Calculated properties

Within r²SCAN on r²SCAN+rVV10 geometries, a surface O atom (bonded to 4 La; 0.8 Å below the adsorbate-free surface's top heavy atom) beside intact adsorbed HfCl4 on pristine hexagonal La2O3(0001) (surface coverage 0.83 nm⁻²) is found to have a Bader charge of O (ground state) of -1.36 e.